Calculated properties

Crystal; System; Functional; Remark; Result
α-cristobalite SiO2(101) with 4.9 single silanols per nm²; "reaction Zn-O-H* + HfCl4 → Zn-O-HfCl3* + HCl (next cycle's ligand exchange; following O-H* + ZnMe2 → O-ZnMe* + CH4 and then O-ZnMe* + H2O → O-Zn(OH)* + CH4; the grafted Zn is bonded to one O and one OH of the surface), 1.63 nm² cell"; HSE06-D3(BJ)//r2SCAN+rVV10; r2SCAN+rVV10 missed its lab check on barriers; "Ea from the adsorbed state 1.39 eV; TS energy vs. separated reactants -0.69 eV; barrier for the back reaction of the adsorbed products 0.07 eV; max(Ej − Ei) over all states i and later states j of the reaction path, including the desorbed state 1.65 eV"
Si(100)-(2×1), with one H on each dimer atom; reaction Si-H* + Mo(PhEt)2 → Si-Mo(PhEt)(PhEt·H)* (Mo(PhEt)2 = bis(ethylbenzene)molybdenum), 1.18 nm² cell; HSE06-D3(BJ)//r2SCAN+rVV10; "r2SCAN+rVV10 missed its lab check on barriers; a lower path may exist; an electron probably moves on adsorption; crowded by its periodic images; the saddle may be that of another motion"; activation barrier relative to the adsorbed state 1.51 eV